Ti-site Nb (Nb_Ti) in antiferrodistortive strontium titanium oxide was studied in HSE06 hybrid DFT (remark: further charges may be stable; By its imaginary polar vibration the perfect crystal would distort at 0 K, and these numbers are for the undistorted form), where its (+/0) charge transition level above the VBM equals 3.39 eV and its (+/0) charge transition level below the CBM equals 0.00 eV.
Within DD-RSH-CAM, C on O's site in monoclinic RbTaO3 (C2/m) (site 4i at 0.12 0 0.45) is found to have a (4+/3+) charge transition level above the VBM of 3.19 eV, a (4+/3+) charge transition level below the CBM of 3.81 eV, a (3+/2+) charge transition level above the VBM of 4.28 eV, a (3+/2+) charge transition level below the CBM of 2.71 eV, a (2+/+) charge transition level above the VBM of 4.29 eV and a (2+/+) charge transition level below the CBM of 2.70 eV.
Within r2SCAN with HSE06 band edges, Y vacancy in La2YRhO6 (P21/c) (remark: further charges may be stable) is found to have a (2-/3-) charge transition level above the VBM of 1.00 eV and a (2-/3-) charge transition level below the CBM of 2.63 eV.
Within r2SCAN+rVV10 with HSE06 band edges, Te-site Sb (Sb_Te) in pyrite-type magnesium ditelluride (remark: further charges may be stable) is found to have a (0/-) charge transition level above the VBM of 0.42 eV and a (0/-) charge transition level below the CBM of 1.40 eV.
Within HSE06 hybrid DFT, Gd on Zn's site in Zn2SeS (P3m1) (site 1a at 0 0 0) (remark: 4f levels left out) is found to have a (+/0) charge transition level above the VBM of 2.63 eV and a (+/0) charge transition level below the CBM of 0.03 eV.
Within HSE06 hybrid DFT, Ca-site Gd (Gd_Ca) in calcium scandate (Cmcm) (remark: further charges may be stable; 4f levels left out) is found to have a (+/0) charge transition level above the VBM of 4.46 eV and a (+/0) charge transition level below the CBM of 0.03 eV.
Sn on In's site in HgInAsSe (R3m) was studied in r2SCAN+rVV10 with HSE06 band edges (remark: Its formation energy is below zero at every Fermi level, so either the crystal takes up this defect in bulk, or a competing phase that would limit it isn't listed), where its (+/0) charge transition level above the VBM equals 0.20 eV and its (+/0) charge transition level below the CBM equals 0.00 eV.
S-site Cl (Cl_S) in Al2BiS4 (P4/nnc) was studied in r2SCAN with HSE06 band edges (remark: further charges may be stable), where its (+/-) charge transition level above the VBM equals 2.51 eV and its (+/-) charge transition level below the CBM equals 0.86 eV.